First-principles data

We ran PET-OMat-S (machine-learned potential) on IrGe4 (iridium germanide) [P3_121] and found that its volume is 18.0 Å^3/atom.

We ran DFT-HSE06 on Rb2TlScCl6 (rubidium thallium scandium chloride) [P4/mmm] and found that its calculated energy band gap is 0.00 eV.

We ran DFT-PBEsol on the Au-Cu-In compound AuCuIn [P-6m2] and found that its formation energy per atom is -0.01 eV atom⁻¹.

When SbInF6 [R-3] is calculated with GAM (remark: doubtful: it relaxed to a cell whose proportions differ from the given one's by over 8%), the bulk modulus K is 13 GPa.